First-principles data

Y2CoRu3 (R-3m), (01-12) slab, Y termination above 2 Ru | r2SCAN | work function Φ: 2.9 eV
full-Heusler Co2FeAl, (111) slab, Co termination above Fe | r2SCAN | work function Φ: 4.0 eV
CrFe3Al2 (Cmmm), (010) slab, Fe2Al2 termination above CrFe2Al | r2SCAN | work function Φ: 4.7 eV
Pt2Al3 (P-3m1), (01-11) surface, ending in Al over Pt | r2SCAN | work function Φ: 4.4 eV